Calculated properties

When ruthenium at the coincidence-lattice interface of molybdenum (110) with the (0001) face of β-phase Si3N4 (most favorable segregation site, 1 solute per 1.05 nm², supercell with 15:2 surface cells, rotation angle 19.5°, in-plane strains in Si3N4 of 3.6% and 1.5%) is calculated with DFT-r2SCAN (remark: an idealized interface, with no sites tried inside the Si3N4), the m_Hirshfeld of the Ru solute is 0.00 μB.